1. Ru (space group P63/mmc, #194), migration of a substitutional Zn impurity atom into a neighboring V_Ru, hop length 2.7 Å, hop vector (1, 1, 0) in units of the lattice vectors a, b, c: RPBE (remark: not checked against measurements) activation barrier for the jump 0.80 eV
2. W (space group Im-3m, #229), migration of a substitutional Cr impurity atom into a neighboring V_W, hop length 2.74 Å, hop vector (0.5, 0.5, 0.5) in units of the lattice vectors a, b, c: RPBE (remark: not checked against measurements) activation barrier for the jump 1.34 eV